{"formula": "low-density non-crystalline InGaZnO4 (mass density 5.53 g/cm³)", "case": "Zn atom (bonded to 4 O; 3.50 Å from the defect) at an O vacancy with one H 2.6 Å away (charge -1; as H on metal; the missing O was bonded to 2 In and 1 Zn; the metals nearest to the vacant site are In at 1.5 Å, In at 1.9 Å, Zn at 3.3 Å, Zn at 3.4 Å and Zn at 3.5 Å)", "xc": "r²SCAN", "remark": "such values missed their lab check; a learned potential made the glass; the structure isn't a minimum in HSE06; metals trap two of the electrons, and in HSE06 such forms are almost never as stable as charge +1", "⁶⁷Zn quadrupolar coupling constant C_Q [MHz]": 27.9, "EFG tensor asymmetry": 0.45}
{"formula": "dissociation of adsorbed CH3OH to adsorbed CH3 and OH on the Mo(321) surface with C6H6 preadsorbed at a coverage of 1.2 nm⁻²", "case": "surface cell area 1.67 nm²", "xc": "RPBE//rev-vdW-DF2", "remark": "the clean surface's cell may differ in width", "ETS(covered) − ETS(clean), both relative to the gas phase [eV]": 0.12}
{"formula": "amorphous Ga-Zn oxide (Ga:Zn = 1:2)", "case": "O atom (neighbours Zn at 1.90 Å (which has 4 O), Zn at 1.98 Å (4 O), Zn at 1.98 Å (4 O), Zn at 2.03 Å (4 O)), defect-free, quenched sample 4, 1 eV broadening, energy scale calibrated to ZnO's measured peak", "xc": "r2SCAN with half a core hole", "remark": "not checked against measurements; a learned potential made the glass", "O K-edge σ_abs at peak 1 of 2 [Mb]": 1.24, "σ_abs at O K-edge peak 2 of 2 [Mb]": 0.59}
{"formula": "the reaction NH3* → NH2* + H* on Ru(10-15) precovered with 8.9 NH per nm²", "case": "1.35 nm² cell", "xc": "rev-vdW-DF2", "remark": "this method missed its lab check on clean surfaces' barriers", "forward activation barrier from the adsorbed reactant [eV]": 1.28, "Ea of the reverse step, with the products adsorbed apart as the reference [eV]": 1.59, "apparent activation barrier, referenced to the gas-phase reactant [eV]": 0.40, "ETS(covered) − ETS(clean), both relative to the gas phase [eV]": 0.90}
{"formula": "α-cristobalite SiO2(101) with 4.9 single silanols per nm²", "case": "reaction O-Zr(MeCp)2(OMe)* + H2O → O-Zr(MeCp)2(OH)* + MeOH (co-reactant's ligand exchange; following O-H* + Zr(MeCp)2Me(OMe) → O-Zr(MeCp)2(OMe)* + CH4; the grafted Zr is bonded to one O of the surface), 1.63 nm² cell", "xc": "r2SCAN+rVV10", "remark": "this method missed its lab check on barriers; a higher saddle may lie on the way", "activation energy Ea measured from the adsorbed state [eV]": 0.77, "saddle-point energy relative to the reactant asymptote [eV]": 0.26, "activation barrier for the reverse reaction, starting from the adsorbed products [eV]": 0.69}
{"formula": "diamond cubic Si", "sg": "Fd-3m", "case": "Pt on Si's site next to interstitial C, net spin 0 μB at charge 0 and 1 μB at charge -1, in a metastable form at charge 0", "xc": "HISS", "remark": "the same atoms are lower as another defect; a lower electronic state was found; the carrier changes its orbital on the way; from an extrapolated curve; such barriers missed their lab check, and real ones can be far lower", "classical barrier to electron trapping by the defect in charge state 0, from configuration-coordinate curves [eV]": 0.00, "Eb,p (classical, CC diagram, q = -1 before capture) [eV]": 0.03}
{"formula": "amorphous In-Ga-Zn-O (In:Ga:Zn = 3:1:1)", "case": "Zn atom (neighbours O at 1.89, 1.95, 2.02 and 2.06 Å; nearest metal In at 3.03 Å; 2.35 Å from the defect) at interstitial H (charge +1; as a hydroxyl; nearest metals Zn at 2.4 Å, Zn at 2.4 Å, In at 2.7 Å, In at 2.9 Å and Ga at 3.0 Å)", "xc": "LAK on r2SCAN geometries", "remark": "such values missed their lab check; a learned potential made the glass", "⁶⁷Zn quadrupolar coupling constant C_Q [MHz]": 32.0, "EFG tensor asymmetry": 0.08}
{"formula": "added carbon atom in amorphous Mo2C", "case": "one periodic cell, energetically preferred site, d(Mo) = 2.12, 2.13, 2.17, 2.19, 2.26, 2.34 Å", "xc": "r²SCAN", "remark": "a most stable site has a host atom moved to another place, and a lower one may have been missed; a learned potential made the glass", "ν_min of the three C modes (host fixed) [cm^-1]": 425, "second-highest of the three vibrational frequencies of C in the frozen host [cm^-1]": 555, "ω_max of the three C vibrational modes in the frozen-host approximation [cm^-1]": 603}
{"formula": "inward migration of atomic nitrogen at the (110) surface of copper", "case": "1.8 N nm⁻², initial state: lowest-energy site ≤ 2.15 Å deep, final state: lowest-energy site 2.15–4.3 Å deep", "xc": "RPBE on rescaled rev-vdW-DF2 geometries", "remark": "the same calculation in rev-vdW-DF2 missed its lab check; a host atom moved far off its site; a whole plane shifted sideways, so it may depend on the slab's size", "overall ΔE‡ (no ZPE correction) [eV]": 1.05}
{"formula": "Ge(100)-(2×1), with one H on each dimer atom", "case": "etch step (*Ge)2(*GeH)Ge• + CH3F(g) → (*Ge)2(*GeH)GeF + CH3(g) (the dangling bond taking F from CH3F), 1.28 nm² cell", "xc": "HSE06-D3(BJ)//r2SCAN+rVV10", "remark": "its k-points omit Γ, so the gap may be too wide", "lowest unoccupied energy level of the slab relative to vacuum after the reaction step and removal of any gaseous product [eV]": -3.66}
{"formula": "hexagonal Re", "sg": "P6_3/mmc", "case": "free-standing [0001] NW (diameter 0.74 nm), periodic cell of 13 atoms, current parallel to the wire, at 300 K", "xc": "RPBE on rescaled r2SCAN geometries", "remark": "not checked against measurements", "ballistic conductance at -0.2 eV relative to the Fermi level [G₀]": 2.73, "ballistic conductance at -0.1 eV relative to the Fermi level [G₀]": 3.68, "ballistic conductance at +0.1 eV relative to the Fermi level [G₀]": 4.58, "ballistic conductance at +0.2 eV relative to the Fermi level [G₀]": 6.90}
{"formula": "3C-SiC", "sg": "F-43m", "case": "complex of a N substitutional on C and antisite C on the Si sublattice, S = 1/2 defect in 3C, Q = 0, ~C_3v", "xc": "PBEsol on HSE06 geometries", "net spin magnetization summed over all C sites [electrons]": 0.45, "net spin magnetization summed over all N sites [electrons]": 0.01, "net spin magnetization summed over all Si sites [electrons]": 0.53}
{"formula": "second transition state of water attack on the SiO2 model cluster Si(OH)2F-OSi(OH)3 in aqueous solution (Si–O cleavage pathway)", "case": "no further explicit waters, etchant at 1 mol/L, associative path; at this point: Si-O breaks and H transfer", "xc": "B3LYP-D4/C-PCM", "Si-O bond distance (bond to the leaving group) [Å]": 2.546, "imaginary frequency magnitude [cm^-1]": 103}
{"formula": "bilayer of GaSe-type GaInS2 (S-Ga-In-S from the bottom) on SnSe2 in AbC AccA stacking", "case": "stacking notation starts at the bottom, capitals mark anions, common in-plane lattice imposed on the layers", "xc": "r2SCAN+rVV10", "remark": "not checked against measurements", "spacing of the atomic planes bounding the van der Waals gap [Å]": 3.189, "electrostatic potential of the top vacuum region relative to the bottom one [mV]": -323.6, "ω_shear (rigid layers) [cm^-1]": 14.0, "rigid-layer breathing mode frequency [cm^-1]": 27.2, "2D electron density lost by the bottom layer to the top layer [×10¹² cm⁻²]": -0.91}
{"formula": "ZrHfO4", "sg": "Pc", "case": "Fe substitutional on Hf, net magnetization 5 μB (q = -1), 4 μB (q = -2)", "xc": "DD-r2SCAN", "remark": "such values missed their lab check", "PL FWHM (0 K, electron capture, initial charge -1) [eV]": 0.56}
{"formula": "amorphous SiO2 capped with amorphous Hf0.5Zr0.5O2", "case": "Hf atom (bonded to 6 O at 1.97 to 2.17 Å; 4.0 Å from the defect's centre; 3.3 Å into the amorphous Hf0.5Zr0.5O2 from the interface) at interstitial H (charge -1; 3.0 Å into the amorphous Hf0.5Zr0.5O2 from the interface) in a stack", "xc": "PBEsol ΔSCF on HSE06 geometries", "remark": "atoms' shifts narrowly missed their lab check; one small model of the interface; the frozen core made Hf's shifts 21% too large in test molecules", "Hf 4f core-level shift relative to the same atom in the defect-free structure [eV]": -0.09, "ΔEB^initial(Hf 4f) vs. the same atom without the defect [eV]": -0.10, "final-state contribution to the Hf 4f core-level shift relative to the same atom without the defect [eV]": 0.01}